DFT results

1. LiY2SbO6(011) slab [P21/c]: r2SCAN surface energy σ 1.16 J m⁻²